DFT results

We ran r2SCAN+rVV10 on the reaction Si-CH3 + CH3OH → Si-OCH3 + CH4 of one molecule with one Si-CH3 bond in organosilica glass (SiCOH) with Si:CH3 = 3:1 (model composition Si30C10O55H30) (at one 1.83 Å bond picked as typical, with the attacked Si bonded to O at 1.61, O at 1.63, O at 1.65 and C at 1.83 Å, and the leaving C to 3 H and 1 Si at angles of 110°, 111° and 112° to the bond, in the product) (remark: the glass is a bond-switching model) and found that its distance from the molecule-derived O to the attacked Si site is 1.61 Å.